compound & system & method & remark & result \\
\hline
amorphous Si3N4 with 4.3 NH2 and 4.3 NH per nm² & reaction N-H* + HfCl4 → N-HfCl3* + HCl at a full inhibitor layer of acetic acid (bound by AcOH + NH2* → C2H3O2* + NH3; 4.3 per nm²), 1.16 nm² cell, gas at 10 Pa & transition-state theory on optB88-vdW//r2SCAN+rVV10 & not checked against measurements; its edge-sharing tetrahedra may be unusually reactive; one patch of a glass that a learned potential made; the slab has a lower form; with estimated vibrations & base-10 logarithm of the per-site net rate in s⁻¹ at 150 °C, assuming no competing reactions -11.8; base-10 logarithm of the per-site net rate in s⁻¹ at 250 °C, assuming no competing reactions -7.0; base-10 logarithm of the per-site net rate in s⁻¹ at 350 °C, assuming no competing reactions -3.9 \\
bare W(110) & reaction Zr(NMe2)4 → C8H23N4Zr* + H* (by C-H scission; Zr(NMe2)4 = tetrakis(dimethylamido)zirconium) at a full inhibitor layer of acetylacetone (enol) (bound by Hacac → C5H7O2* + ½ H2; 2.7 per nm²), 1.48 nm² cell, gas at 10 Pa & transition-state theory on rev-vdW-DF2//r2SCAN+rVV10 & not checked against measurements; a product has no bond to the surface, and might desorb; an unconfirmed saddle; assumes that the H is carried off; with estimated vibrations & base-10 logarithm of the per-site net rate in s⁻¹ at 150 °C, assuming no competing reactions -21.9; base-10 logarithm of the per-site net rate in s⁻¹ at 250 °C, assuming no competing reactions -19.1; base-10 logarithm of the per-site net rate in s⁻¹ at 350 °C, assuming no competing reactions -17.1 \\
amorphous SiO$_2$ surface with an OH density of 4.1 nm⁻² & reaction O-H* + Ta(NMe2)5 → O-Ta(NMe2)4* + HNMe2 (Ta(NMe2)5 = pentakis(dimethylamido)tantalum) at a full inhibitor layer of acetic acid (bound by AcOH + OH* → C2H3O2* + H2O; 3.4 per nm²), less one molecule per cell,, 1.45 nm² slab cell, gas phase at 10 Pa & transition-state theory on ωB97M-V//r2SCAN+rVV10 & not checked against measurements; from a constrained structure, not a true saddle; one patch of a glass that a learned potential made; the slab has a lower form; with estimated vibrations & base-10 logarithm of the per-site net rate in s⁻¹ at 150 °C, assuming no competing reactions 2.2; base-10 logarithm of the per-site net rate in s⁻¹ at 250 °C, assuming no competing reactions 0.9; base-10 logarithm of the per-site net rate in s⁻¹ at 350 °C, assuming no competing reactions 0.1 \\
amorphous WO3 with 4.1 OH per nm² (a model of tungsten's native oxide) & reaction RuO4 → RuO4 (which only trades O with the surface, and is left with no bond to it), 1.46 nm² cell, gas at 10 Pa & transition-state theory on optB88-vdW//r2SCAN+rVV10 & r2SCAN+rVV10 missed its lab check on sticking probabilities; a product has no bond to the surface, and might desorb; one patch of a glass that a learned potential made; the product can fall back, so it assumes a further step that takes 1 s; the saddle covers only part of the step; the saddle may be that of another motion & base-10 logarithm of the per-site net rate in s⁻¹ at 150 °C, assuming no competing reactions -6.7; base-10 logarithm of the per-site net rate in s⁻¹ at 250 °C, assuming no competing reactions -7.0; base-10 logarithm of the per-site net rate in s⁻¹ at 350 °C, assuming no competing reactions -7.8; base-10 logarithm of the per-site net rate in s⁻¹ at 450 °C, assuming no competing reactions -8.3 \\
pristine Ru(0001) & reaction [C2H5S]* + Ru(tmm)(CO)3 → [C2H5S]Ru(tmm)(CO)2* + CO (Ru(tmm)(CO)3 = tricarbonyl(trimethylenemethane)ruthenium) at a full inhibitor layer of ethanethiol (bound by EtSH → C2H5S* + ½ H2; 6.3 per nm²), less one molecule per cell,, 1.57 nm² slab cell, gas phase at 10 Pa & transition-state theory on rev-vdW-DF2//r2SCAN+rVV10 & not checked against measurements; from a constrained structure, not a true saddle; other bonds change too; the final products' energy is unknown; the top may be a constrained point on the way into the layer; with estimated vibrations & base-10 logarithm of the per-site net rate in s⁻¹ at 150 °C, assuming no competing reactions -32.0; base-10 logarithm of the per-site net rate in s⁻¹ at 250 °C, assuming no competing reactions -26.2; base-10 logarithm of the per-site net rate in s⁻¹ at 350 °C, assuming no competing reactions -22.1 \\
unpassivated a-HfO$_2$ slab without adsorbates & reaction HfCl4 → HfCl3* + Cl* at a full inhibitor layer of (dimethylamino)trimethylsilane (bound by SiMe3(NMe2) → SiC3H9* + C2H6N*; 0.8 per nm²), 1.19 nm² slab cell, gas phase at 10 Pa & transition-state theory on ωB97M-V//r2SCAN+rVV10 & not checked against measurements; from a constrained structure, not a true saddle; one patch of a glass that a learned potential made; the product can fall back, so it assumes a further step that takes 1 s; with estimated vibrations & base-10 logarithm of the per-site net rate in s⁻¹ at 150 °C, assuming no competing reactions 3.5; base-10 logarithm of the per-site net rate in s⁻¹ at 250 °C, assuming no competing reactions 2.9; base-10 logarithm of the per-site net rate in s⁻¹ at 350 °C, assuming no competing reactions 2.4 \\
clean TiN(100) & reaction [C6H6N]* + SiH2I2 → I* + [C6H6N]SiH2I* at a full inhibitor layer of aniline (bound by aniline → C6H6N* + ½ H2; 4.5 per nm²), less one molecule per cell,, 1.78 nm² slab cell, gas phase at 10 Pa & transition-state theory on r2SCAN+rVV10 & not checked against measurements; a product has no bond to the surface, and might desorb; other bonds change too; the product can fall back, so it assumes a further step that takes 1 s; with estimated vibrations & base-10 logarithm of the per-site net rate in s⁻¹ at 250 °C, assuming no competing reactions -9.3; base-10 logarithm of the per-site net rate in s⁻¹ at 400 °C, assuming no competing reactions -10.1; base-10 logarithm of the per-site net rate in s⁻¹ at 550 °C, assuming no competing reactions -10.6 \\
amorphous Ta$_2$O$_5$ surface with an OH density of 4.7 nm⁻² & reaction O-H* + Ru(EtCp)(NC4H4) → O-Ru(NC4H4)* + EtCpH (Ru(EtCp)(NC4H4) = (ethylcyclopentadienyl)(pyrrolyl)ruthenium), 1.27 nm² slab cell, gas phase at 10 Pa & transition-state theory on r2SCAN+rVV10 & this method missed its lab check on sticking probabilities; one patch of a glass that a learned potential made; the product can fall back, so it assumes a further step that takes 1 s; the slab has a lower form; with estimated vibrations & base-10 logarithm of the per-site net rate in s⁻¹ at 150 °C, assuming no competing reactions -17.4; base-10 logarithm of the per-site net rate in s⁻¹ at 250 °C, assuming no competing reactions -11.5; base-10 logarithm of the per-site net rate in s⁻¹ at 350 °C, assuming no competing reactions -7.1; base-10 logarithm of the per-site net rate in s⁻¹ at 450 °C, assuming no competing reactions -5.5 \\
amorphous Al$_2$O$_3$ surface with an OH density of 7.2 nm⁻² & reaction MoOCl4 → MoOCl3* + Cl*, 1.11 nm² slab cell, gas phase at 10 Pa & transition-state theory on optB88-vdW//r2SCAN+rVV10 & r2SCAN+rVV10 missed its lab check on sticking probabilities; includes a surface proton's move; one patch of a glass that a learned potential made; the product can fall back, so it assumes a further step that takes 1 s; the saddle may be that of another motion; the slab has a lower form; with estimated vibrations & base-10 logarithm of the per-site net rate in s⁻¹ at 150 °C, assuming no competing reactions -1.8; base-10 logarithm of the per-site net rate in s⁻¹ at 250 °C, assuming no competing reactions -1.8; base-10 logarithm of the per-site net rate in s⁻¹ at 350 °C, assuming no competing reactions -3.5; base-10 logarithm of the per-site net rate in s⁻¹ at 450 °C, assuming no competing reactions -4.9 \\
pristine Mo(110) & reaction MoCl5 → MoCl4* + Cl* at a full inhibitor layer of trimethoxy(propyl)silane (bound by Si(nPr)(OMe)3 → SiC5H13O2* + CH2O* + ½ H2; 2.0 per nm²), less one molecule per cell,, 1.54 nm² slab cell, gas phase at 10 Pa & transition-state theory on r2SCAN+rVV10 & not checked against measurements; the product can fall back, so it assumes a further step that takes 1 s; with estimated vibrations & base-10 logarithm of the per-site net rate in s⁻¹ at 250 °C, assuming no competing reactions -0.6; base-10 logarithm of the per-site net rate in s⁻¹ at 400 °C, assuming no competing reactions -0.4; base-10 logarithm of the per-site net rate in s⁻¹ at 550 °C, assuming no competing reactions -0.4 \\
pristine Cu(111) & reaction RuCp2 → C10H9Ru* + H* (by C-H scission; RuCp2 = bis(cyclopentadienyl)ruthenium) at a full inhibitor layer of butylphosphonic acid (bound by BuPO3H2 → PC4H10O3* + ½ H2; 5.4 per nm²), less one molecule per cell,, 1.48 nm² slab cell, gas phase at 10 Pa & transition-state theory on rev-vdW-DF2//r2SCAN+rVV10 & not checked against measurements; a higher saddle may lie on the way; an unconfirmed saddle; assumes that the H is carried off; the inhibitors move aside, over an unknown barrier; the reference layer relaxed to a lower form; with estimated vibrations & base-10 logarithm of the per-site net rate in s⁻¹ at 150 °C, assuming no competing reactions -41.4; base-10 logarithm of the per-site net rate in s⁻¹ at 250 °C, assuming no competing reactions -33.5; base-10 logarithm of the per-site net rate in s⁻¹ at 350 °C, assuming no competing reactions -28.0 \\
hydroxylated monoclinic ZrO2(-111), with 4.5 bridging OH per nm² & reaction O-H* + Ru(PhEt)(Et-chd) → O-Ru(Et-chd)(PhEt·H)* (Ru(PhEt)(Et-chd) = (1-ethyl-1,4-cyclohexadiene)(ethylbenzene)ruthenium), 1.33 nm² cell, gas at 10 Pa & transition-state theory on HSE06-D3(BJ)//r2SCAN+rVV10 & r2SCAN+rVV10 missed its lab check on sticking probabilities; a higher saddle may lie on the way; a lower path may exist; the product can fall back, so it assumes a further step that takes 1 s; with estimated vibrations & base-10 logarithm of the per-site net rate in s⁻¹ at 150 °C, assuming no competing reactions -15.3; base-10 logarithm of the per-site net rate in s⁻¹ at 250 °C, assuming no competing reactions -14.7; base-10 logarithm of the per-site net rate in s⁻¹ at 350 °C, assuming no competing reactions -14.8; base-10 logarithm of the per-site net rate in s⁻¹ at 450 °C, assuming no competing reactions -14.9 \\